* ordered MgSe0.5S0.5 (P-4m2): G₀W₀@r2SCAN complexity factor of the holes by G0W0 0.9, hole mass by G0W0, in the lightest direction 1.16 mₑ, hole mass by G0W0, in the heaviest direction 2.39 mₑ, assured complexity factor of the holes by G0W0 0.9, assured density-of-states mass of the holes by G0W0 1.32 mₑ
* AgGaTe2 (I-42d): G₀W₀@r2SCAN complexity factor of the holes by G0W0 0.9, hole mass by G0W0, in the lightest direction 0.23 mₑ, hole mass by G0W0, in the heaviest direction 0.49 mₑ, assured complexity factor of the holes by G0W0 0.9, assured density-of-states mass of the holes by G0W0 0.34 mₑ
* wolframite-type ScNbO4: G₀W₀@r2SCAN complexity factor of the holes by G0W0 4.1, hole mass by G0W0, in the lightest direction 2.32 mₑ, hole mass by G0W0, in the heaviest direction 5.69 mₑ, assured complexity factor of the holes by G0W0 2.6, assured density-of-states mass of the holes by G0W0 5.18 mₑ
* MgTiN2 (R-3m): G₀W₀@r2SCAN complexity factor of the holes by G0W0 1.8, hole mass by G0W0, in the lightest direction 0.40 mₑ, hole mass by G0W0, in the heaviest direction 2.23 mₑ, assured complexity factor of the holes by G0W0 1.8, assured density-of-states mass of the holes by G0W0 0.82 mₑ
* stannite Ag2ZnSnS4: G₀W₀@r2SCAN complexity factor of the holes by G0W0 1.9, hole mass by G0W0, in the lightest direction 0.75 mₑ, hole mass by G0W0, in the heaviest direction 0.89 mₑ, assured complexity factor of the holes by G0W0 1.9, assured density-of-states mass of the holes by G0W0 1.30 mₑ
* SrIn2P2 (P63/mmc): G₀W₀@r2SCAN complexity factor of the holes by G0W0 1.9, hole mass by G0W0, in the lightest direction 0.09 mₑ, hole mass by G0W0, in the heaviest direction 0.63 mₑ, assured complexity factor of the holes by G0W0 1.9, assured density-of-states mass of the holes by G0W0 0.31 mₑ
* VBO4 (I-4): G₀W₀@r2SCAN complexity factor of the holes by G0W0 2.8, hole mass by G0W0, in the lightest direction 3.31 mₑ, hole mass by G0W0, in the heaviest direction 5.47 mₑ, assured complexity factor of the holes by G0W0 2.4, assured density-of-states mass of the holes by G0W0 5.48 mₑ
* ordered Ga0.5Al0.5N (P3m1): G₀W₀@r2SCAN complexity factor of the holes by G0W0 1.5, hole mass by G0W0, in the lightest direction 1.36 mₑ, hole mass by G0W0, in the heaviest direction 3.15 mₑ, assured complexity factor of the holes by G0W0 1.5, assured density-of-states mass of the holes by G0W0 2.23 mₑ